Within HSE06, Al2TiO5 (dialuminium titanium pentaoxide) (space group Pnnm, orthorhombic) is found to have an a-axis lattice constant of 7.834 angstrom, a unit-cell edge length b of 8.201 angstrom, a unit-cell edge length c of 5.812 angstrom, a mass per unit volume of 3.235 g/cm^3, a mean NN distance of 1.822 angstrom and a minimum first-shell coordination distance d_min of Ti of 1.770 angstrom. In the lab, Al2TiO5 (Cmcm) shows a density of 3.68 g/cm³ (theoretical full density).